gas-phase reaction Al(SiCl3)Cl2 → AlCl2 + SiCl3 by PBE0-D3(BJ) -> Al-Si distance to the leaving ligand in the reactant 2.432 Å, total Wiberg-Mayer bond order to the leaving ligand 0.82, relaxed force constant of the bond that breaks 145 N/m, Bader charge on the leaving ligand in the reactant -0.63 e, electronic dissociation energy to unrelaxed fragments 285 kJ/mol
gas-phase reaction AlMe2(SiMe3) → AlMe2 + SiMe3 by PBE0-D3(BJ) -> Al-Si distance to the leaving ligand in the reactant 2.473 Å, total Wiberg-Mayer bond order to the leaving ligand 0.90, relaxed force constant of the bond that breaks 124 N/m, Bader charge on the leaving ligand in the reactant -0.63 e, electronic dissociation energy to unrelaxed fragments 282 kJ/mol